Calculated properties

* Sr2SnBi4 (P-4m2): r²SCAN+rVV10 bismuth 6p band centre (filled states only, Fermi level at zero) -2.11 eV
* RbCr(C2O4)2·2H2O (C2/m): r²SCAN+U local magnetic moment on Cr 2.44 μB
* Li2HgSiO4 (I-42m): r²SCAN energy offset between the first and second valence bands 0.98 eV
* Na2CdMnCl6 (R3): r²SCAN+U in-plane electron effective mass m*ab 0.56 m_e, me* along c 0.46 m_e
* Y2MnAlC (P4/mmm): r²SCAN average partial charge on yttrium by Bader partitioning 1.59 e, average partial charge on manganese by Bader partitioning 0.31 e, average partial charge on aluminum by Bader partitioning -1.49 e, average partial charge on carbon by Bader partitioning -2.02 e
* ZrFeAl3 (Pnma): r²SCAN elastic stiffness C11 195 GPa, elastic stiffness C12 50.5 GPa, elastic stiffness C13 68.3 GPa, elastic stiffness C22 192 GPa, elastic stiffness C23 82.9 GPa, elastic stiffness C33 190 GPa
* CaLaAgSe3 (Cmcm): r²SCAN+rVV10 energy offset between the first and second valence bands 0.05 eV
* CrGeAsO (Pmc21): r²SCAN number of electrons in occupied 3d states per Cr atom 4.7, chromium 3d band centre (filled states only, Fermi level at zero) -1.92 eV, number of electrons in occupied 4s states per Ge atom 1.4, germanium 4s band centre (filled states only, Fermi level at zero) -7.26 eV, number of electrons in occupied 4p states per Ge atom 1.5, germanium 4p band centre (filled states only, Fermi level at zero) -4.82 eV
* Ti2TaNi9 (P4/mmm): r²SCAN nearest-neighbour Ti–Ni distance 2.51 Å, shortest Ni–Ni bond length 2.53 Å, nearest-neighbour Ta–Ni distance 2.54 Å
* Li3PuCl7 (Cm): r²SCAN+U nearest-neighbour Li–Cl distance 2.29 Å, nearest-neighbour Pu–Cl distance 2.60 Å
* NbRhIn (Immm): r²SCAN mean Nb Bader volume 15.5 Å^3, mean Rh Bader volume 18.8 Å^3, mean In Bader volume 17.2 Å^3
* Tl2RuCl6 (I4/mmm): HSE calculated direct band gap 1.55 eV